Am2O(PO4)2 (space group Cmce) by r2SCAN -> field gradient Vzz (P) 1.96 ×10²¹ V/m², field gradient's asymmetry (P) 0.60
Ti2SbP (space group P63/mmc) by r2SCAN -> electrons per atom (filled shells, P 3p) 3.9, band centre from the Fermi level (filled shells, P 3p) -4.03 eV
TlV2S4 (space group Imm2) by r2SCAN -> net moment 0.00 μB/atom
Pt₂Sn₄Sr₃ (space group No. 12) by r2SCAN -> states at Fermi level with spin-orbit coupling 0.25 per eV per atom